| Formula | Space group | System | Method | Cell length a [Å] | c-axis length [Å] | ⟨d⟩ from the doped site to its 4 NNs [Å] | Volume change per atom [%] |
|---|---|---|---|---|---|---|---|
| SrMg2Sb2 | No. 164 | Mg-site Ag (AgMg), 1/12 substitution | r²SCAN | 4.710 | 7.864 | 2.893 | -0.639 |